DFT results

| compound | space group | functional | remark | effective mass of electrons [m_e] |
|---|---|---|---|---|
| KNO₂ | Amm2 | r2SCAN | doubtful | 2.84 |
| PbTa₂O₆ | C2/m | HSE06 | - | 0.96 |
| As₄SOSe₄ | Cm | rVV10 | - | 0.29 |
| CaAl₂Se₃S | Ccc2 | LDA | - | 0.22 |
| LiLa₂AuO₂Se₂ | P4̄m2 | r2SCAN | - | 0.29 |
| ordered Ba₀.₅Sr₀.₂₅Ca₀.₂₅Te | Cmmm | r2SCAN+D3(BJ) | doubtful | 0.37 |
| MgCdVO₄ | Cm | PBEsol | doubtful | 1.57 |
| ordered AcAl₀.₅In₀.₅Te₂ | Pm | r2SCAN | - | 0.38 |